First-principles data

NaSrGaF6 in P312; DD-r²SCANH; theoretical bandgap 12.59 eV
Ca2PbBr6 in C2/m, +2.4% (001) biaxial strain, out-of-plane dimension fixed; HSE06+D3(BJ); theoretical bandgap 4.22 eV